Formula & Space group & Case & Functional & Remark & Result \\
\hline
BaZrO$_3$ (barium zirconium oxide) & R$\bar{3}$c & substitutional Nb impurity at the Zr site (NbZr), at the chemical potential limit most favorable to the defect & r2SCAN with HSE06 band edges & further charges may be stable & formation energy with Fermi level at valence band top (charge +1) -3.75 eV; formation energy with Fermi level at valence band top (charge 0) 0.10 eV; formation energy with Fermi level at valence band top (charge -1) 4.89 eV; formation energy with Fermi level at valence band top (charge -2) 9.50 eV \\
h-barium metatitanate & - & substitutional La impurity at the Ba site (LaBa), Wyckoff site 2b, x = 0, y = 0, z = 0.25, growth conditions minimizing the defect formation energy & r2SCAN with HSE06 band edges & further charges may be stable; The perfect crystal gains by a distortion that a defect or a carrier set off in another calculation, so it is probably unstable at 0 K, and these numbers are for the undistorted form & formation energy with Fermi level at valence band top (charge +1) -2.85 eV; formation energy with Fermi level at valence band top (charge 0) 0.46 eV \\
wolframite-type ScNbO4 & P2/c & Nb on Sc's site, in the growth that favours it most & r2SCAN with HSE06 band edges & - & formation energy with Fermi level at valence band top (charge +2) -7.53 eV; formation energy with Fermi level at valence band top (charge +1) -3.56 eV; formation energy with Fermi level at valence band top (charge 0) 0.76 eV; formation energy with Fermi level at valence band top (charge -1) 5.47 eV; formation energy with Fermi level at valence band top (charge -2) 10.77 eV \\
t-lanthanum orthovanadate & - & substitutional Si impurity at the vanadium site (Si$_\text{V}$), at the chemical potential limit most favorable to the defect & r2SCAN with HSE06 band edges & further charges may be stable & formation energy with Fermi level at valence band top (charge 0) 1.58 eV; formation energy with Fermi level at valence band top (charge -1) 3.17 eV \\
Ge$_4$TeSe$_3$ & R3m & substitutional F impurity at the Se site (FSe), at the chemical potential limit most favorable to the defect & r2SCAN+rVV10 with HSE06 band edges & further charges may be stable & formation energy with Fermi level at valence band top (charge +1) 1.48 eV; formation energy with Fermi level at valence band top (charge 0) 1.84 eV \\
Zn$_4$TeSe$_3$ & R3m & native Te interstitial (Te$_\text{i}$), at the chemical potential limit most favorable to the defect & r2SCAN+rVV10 with HSE06 band edges & further charges may be stable & formation energy with Fermi level at valence band top (charge 0) 2.72 eV; formation energy with Fermi level at valence band top (charge -2) 5.99 eV \\
BaIn$_2$O$_4$ & P2$_1$/m & Ba-on-In antisite (BaIn), at (0.35, 0.25, 0.87), Wyckoff 2e, for the growth condition that minimizes the defect's E$_f$ & r2SCAN with HSE06 band edges & - & formation energy with Fermi level at valence band top (charge 0) 2.49 eV; formation energy with Fermi level at valence band top (charge -1) 3.65 eV \\
CuNbO$_3$ & C2/m & native O interstitial (O$_\text{i}$), at the chemical potential limit most favorable to the defect & r2SCAN with HSE06 band edges & - & formation energy with Fermi level at valence band top (charge -1) 2.21 eV \\
Ba$_2$LaNbO$_6$ & C2/m & substitutional Y impurity at the Ba site (YBa), at the chemical potential limit most favorable to the defect & r2SCAN with HSE06 band edges & further charges may be stable & formation energy with Fermi level at valence band top (charge +1) -1.53 eV; formation energy with Fermi level at valence band top (charge 0) 2.61 eV \\
RbLaW$_2$O$_8$ (rubidium lanthanum tungstate) & C2/m & W-site vacancy (VW), most favourable growth environment for this defect, position 4i, (x, y, z) = (0.3, 0, 0.07) & r2SCAN with HSE06 band edges & - & formation energy with Fermi level at valence band top (charge -6) 26.40 eV \\
LiBO2 & I-42d & Ge on B's site, in the growth that favours it most & r2SCAN with HSE06 band edges & - & formation energy with Fermi level at valence band top (charge +1) -2.31 eV \\
CdZn$_4$O$_5$ & I$\bar{4}$m2 & substitutional Cl impurity at the O site (ClO), 4f site at (0, 0.5, 0.06), at the chemical potential limit giving the lowest defect formation energy & r2SCAN with HSE06 band edges & further charges may be stable & formation energy with Fermi level at valence band top (charge +1) -1.20 eV; formation energy with Fermi level at valence band top (charge 0) 0.67 eV \\